Computed values

Crystal  Symmetry  Case  Method  Result
AgAu intermetallic  R-3m, No. 166  Ag-site In, 1/16 substitution  GGA-PBEsol  lattice constant a 2.885 Å; lattice constant c 14.09 Å; ⟨d_NN⟩ (dopant site, 12-fold coordination) 2.903 Å; volumetric strain based on volume per atom 0.682 %
cubic SrF2  -  Sr-site Na, 1/8 substitution  r²SCAN  lattice constant a 5.779 Å; ⟨d_NN⟩ (dopant site, 8-fold coordination) 2.518 Å; volumetric strain based on volume per atom -0.893 %